At the G₀W₀@r2SCAN level, Ba2PtSi2O7 (P-421m) shows a calculated Eg (G0W0) of 4.36 eV.
At the r²SCAN level, tetragonal MgCo10Zn4Si5 (P4/mmm) shows a bulk modulus of 184 GPa.
At the HSE level, tetragonal Sr4As2O (P4/nmm) shows a calculated bandgap of 1.54 eV.
At the r2SCAN+rVV10 level, orthorhombic ordered Ga0.2Al0.8As (Cmc21) shows a ρ of 4.04 g/cc, a ΔE vs. competing phases of 9 meV per atom and a crystal binding energy relative to isolated atoms of 3.90 eV/atom.
According to r2SCAN+rVV10, trigonal RbSr2NCl2 (P-3m1) has a mean atomic volume of 25.5 Å³/atom.
At the SCAN level, orthorhombic PbGaF7 (Imma) shows a ΔHf of -2.33 eV/atom.
According to HSE, CdBeS2 (I-42d) has a calculated bandgap of 3.56 eV.
At the r²SCAN level, a dilute Cu solute in Hf3ZrC4 (R-3m) shows a dissolution energy of copper of 2.13 eV, a Cu dissolution enthalpy under solute-saturated conditions of 2.16 eV, a V(cell with one Cu solute) − V(pristine cell) of 9.7 Å³ and a heat of solution at saturation minus that from the element of 0.03 eV.
According to r2SCAN+U, CoGeTeO6 (P-421m) has a mean atomic volume of 10.5 Å³/atom.
At the r²SCAN level, the (21-31) surface of Y2Ru3Ir (R-3m) shows a work function φ of 3.36 eV.
According to r²SCAN, Ti4C2Bi2O (P-3m1) has a ΔHf of -1.13 eV/atom.
According to r²SCAN, orthorhombic Mn23B2C4 (Imm2) (remark: the magnetic order is undecided) has a max. atomic moment of 3.57 Bohr magnetons, a magnetization of 0.02 T and a spin polarization ratio at the Fermi energy (absolute value) of 1 %.